DFT results

model 2 of the SiO2/Si(001) interface, Si atom (bonded to 3 O at 1.60 to 1.77 Å and 1 Si at 2.35 Å; 2.5 Å from the defect's centre; 0.6 Å into the amorphous SiO2 from the interface) at a Si dangling bond (backed by three O) (charge +1; 1.5 Å into the amorphous SiO2 from the interface) in a stack | HSE06 ΔSCF (remark: atoms' shifts narrowly missed their lab check; one small model of the interface; the frozen core made Si's shifts 12% too large in test molecules; includes this model's interface dipole) | Si 2p core-level binding-energy shift ΔEB from the average peak position inside the pristine silicon 3.81 eV
diamond cubic silicon, Al_Si–Te_Si complex, charge +1, atom: Si with 3 Si at 2.34 to 2.35 Å and 1 Te at 2.60 Å, 2.6 Å from the defect | r²SCAN ΔSCF (remark: such values missed their lab check; one k-point can split like atoms by about 0.3 eV; the frozen core may make Si's shifts 10 to 20% too large) | binding-energy shift of the Si 2p photoemission peak from its position in the defect-free material 0.97 eV | Si 2p initial-state CLS vs. defect-free bulk 1.03 eV | final-state contribution to the Si 2p core-level shift relative to the perfect crystal -0.06 eV
SiO2 on the polar faces of 4H-SiC, Si atom (bonded to 4 C at 1.80 to 1.87 Å; bonded to the added C; 3.5 Å into the 4H-SiC from the interface at the C face (000-1) of 4H-SiC) at interstitial C (charge +1; spin moment 1 μB; 5.3 Å into the 4H-SiC from the interface at the C face (000-1) of 4H-SiC) in a stack | HSE06 ΔSCF (remark: atoms' shifts narrowly missed their lab check; one small model of the interface; the mean of any spin-split line; the frozen core made Si's shifts 12% too large in test molecules) | Si 2p CLS vs. the mean BE inside defect-free 4H-SiC 0.50 eV
Si0.75Ge0.25(110)/SiO2 heterostructure with the Si0.75Ge0.25 epitaxially strained to Si, Si atom (bonded to 4 Si at 2.33 to 2.35 Å; 2.9 Å into the Si0.75Ge0.25 from the interface) in a stack | HSE06 ΔSCF (remark: atoms' shifts narrowly missed their lab check; one small model of the interface; the frozen core made Si's shifts 12% too large in test molecules) | Si 2p binding energy shift relative to the average inside the Si0.75Ge0.25 layer -0.13 eV